Simulation summary

Formula & Space group & System & Method & Remark & Result & experiment \\
\hline
X2-yttrium orthosilicate & - & Cl substituting for O, Wyck. 8f, x/a = 0.09, y/b = 0.5, z/c = 0.14 & DD-RSH-CAM & - & (−1/+1) transition level above the valence band 6.05 eV; (−1/+1) transition level below the conduction band 2.20 eV & - \\
Ag$_{10}$Si$_3$S$_{11}$ & P$\bar{1}$ & P substituting for Si, Wyckoff position 2i (0.48, 0.21, 0.46), at the chemical potential limit that most favours the defect & r2SCAN with HSE06 band edges & further charges may be stable & defect formation energy with E$_F$ halfway between the VBM and CBM 0.55 eV & - \\
scandium oxychloride & Pmmn & small electron polaron & r2SCAN+rVV10 & - & polaron binding energy 0.48 eV; level position below the CBM 1.27 eV; lattice distortion energy 0.79 eV & - \\
CoRu3 & P-6m2 & (10-10) surface, ending in CoRu over 2 Ru and, on the other side, ending in 2 Ru over CoRu & r²SCAN & - & avg. surface energy γ$_s$ 2.71 J m-2; mean direction-averaged surface stress (tensile positive) 1.1 N/m & - \\
CrCaOTe$_2$(001) surface & C2/m & terminated by a half layer of Te, with Te and Cr beneath & r²SCAN & - & vacuum work function 4.80 eV & - \\
silver & - & migration of the $\mathrm{Sn_{Ag}}$–$\mathrm{V_{Ag}}$ pair & r²SCAN & - & migration energy (E$_m$) for three-dimensional transport 0.66 eV; highest saddle-point energy for solute jumps 0.49 eV; activation energy for diffusion 1.34 eV; E$_{form}$(vacancy) 0.86 eV; impurity-vacancy binding energy (positive for attraction) 0.18 eV & Ag (Fm-3m): activation energy of diffusion = 39.3 kcal/mol (for Sn, dilute impurity, radioactive tracer) \\
eulytine-type bismuth germanate(100) surface & - & terminated by a half layer of Bi, with O (out of GeO$_4$), a half layer of O, a half layer of Ge, 2 O, a half layer of O, 2 Bi, GeO$_3$ (out of GeO$_4$), a half layer of Bi and 2 O beneath, from the bulk band edges & HSE & - & E$_{vac}$ − E$_{VBM}$ 6.39 eV & - \\
bixbyite dysprosium oxide & - & Y substituting for Dy, under growth conditions most conducive to the defect, on the 8a site at (0, 0, 0) & r2SCAN with HSE06 band edges & - & formation energy (charge 0, Fermi level at VBM) -0.06 eV; formation energy (charge -2, Fermi level at VBM) 11.19 eV & - \\
aluminum arsenide & - & Si substituting for Al adjacent to a vacancy on the Al sublattice & HSE & Si_Al–v_Al can rearrange into a lower defect; v_Al can rearrange into a lower defect & binding energy for Fermi energy at mid-gap (positive if bound) 0.85 eV; binding energy for Fermi energy at the conduction band edge (positive if bound) 1.12 eV; binding energy for neutral pair from neutral constituents (positive if bound) 1.93 eV & - \\
monoclinic hafnium oxide & P2$_1$/c & Mg substituting for Hf adjacent to W substituting for Hf & PBE0 & the host may rearrange around Mg_Hf–W_Hf(+2) & (0/+2) transition level above the valence band 1.26 eV & - \\
silicon diselenide & I$\bar{4}$2d & N substituting for Se, Δμ at the growth limit of lowest defect ΔH$_f$ & r2SCAN+rVV10 with HSE06 band edges & further charges may be stable & defect formation energy with E$_F$ halfway between the VBM and CBM 1.46 eV & - \\
Ti$_3$MnS$_8$ & R$\bar{3}$m & - & r2SCAN+rVV10 & - & layer thickness between outermost atomic planes 2.82 Å; lattice strain on going from bulk to free-standing monolayer 0.0 %; layer-to-layer distance in the crystal 5.91 Å; minimum interlayer atom–atom distance 3.65 Å & - \\
barium nickel fluoride(100) surface & Cmc2$_1$ & BaNiF$_4$-terminated, with BaNiF$_4$ beneath, from the bulk band edges & r2SCAN+U & - & E$_{vac}$ − E$_{VBM}$ 6.20 eV & - \\
HZO & Pc & W substituting for Hf adjacent to Y substituting for Hf, modeled as an ordered alloy & HSE & the host may rearrange around Y_Hf(+1) & binding energy for Fermi level at the host's own trapped hole's level (positive if bound) 0.06 eV & - \\
BaSb$_2$Se$_4$ & P2$_1$/c & antisite Sb on the Se sublattice, 4e site (0.4, 0.08, 0.4) & DD-RSH-CAM & further charges may be stable & (+1/+2) double donor level above the valence band 0.18 eV; (+1/+2) double donor level below the conduction band 1.55 eV; (−1/+1) transition level above the valence band 0.65 eV; (−1/+1) transition level below the conduction band 1.08 eV & - \\
Sb8Se3S9 & P-1 & neutral Se vacancy, site 2i at 0.02 0.2 0.78, Se-rich & r2SCAN+rVV10 & - & defect formation energy without geometry optimisation 2.27 eV; net moment change 0.0 μB & - \\
molybdenum ditelluride & P$\bar{6}$m2 & I substituting for Te, 2h position, fractional coordinates 1/3, 2/3, 0.08 & r2SCAN+rVV10 with HSE06 band edges & - & zero-phonon line (ZPL) for hole capture at q = 0 1.05 eV; reorganisation energy λ for hole capture by a centre of charge 0 0.11 eV; average phonon energy for hole capture in charge state 0 22 meV; lower-bound Huang-Rhys factor for capture of a hole by the defect with charge 0 5.1; classical nonradiative hole-trapping barrier (defect charge 0 before capture) 1.92 eV; luminescence band maximum for radiative capture of a hole by the defect with charge 0 0.93 eV & - \\
Rh$_2$BaSi$_9$(001) surface & C2/c & Si-terminated, with 2 Si beneath & r²SCAN & - & scalar surface stress ½ Tr f (positive if tensile) -0.2 N/m & - \\
SnPt$_2$Y & P6$_3$/mmc & - & r²SCAN & - & minimum Pt–Sn interatomic distance 2.73 Å; minimum Y–Pt interatomic distance 3.00 Å & - \\
PtBaP(100) surface & P2$_1$3 & P-terminated, with BaPt beneath & r²SCAN & - & surface energy 0.77 J m-2 & - \\
CuMgP(210) surface & Pnma & P-terminated, with Mg beneath & r²SCAN & - & perpendicular relaxation of the outermost phosphorus atoms away from the slab's central plane 0.03 Å & - \\
Nb$_2$Tl$_4$S$_{11}$(001) surface & P$\bar{1}$ & S-terminated, with Tl beneath & r2SCAN+rVV10 & - & scalar surface stress ½ Tr f (positive if tensile) 0.3 N/m & - \\
Be$_2$GeSiP$_4$ & I$\bar{4}$ & vacancy on the Si sublattice & r2SCAN with HSE06 band edges & - & (+1/+2) double donor level above the valence band 0.11 eV; (+1/+2) double donor level below the conduction band 1.46 eV; (0/+1) donor level above the valence band 0.53 eV; (0/+1) donor level below the conduction band 1.05 eV & - \\
Ga$_2$Ba$_4$O$_7$(010) surface & P2$_1$/c & Ba-terminated, with Ba$_2$O beneath, from the bulk band edges & r²SCAN & - & E$_{vac}$ − E$_{CBM}$ -0.23 eV & - \\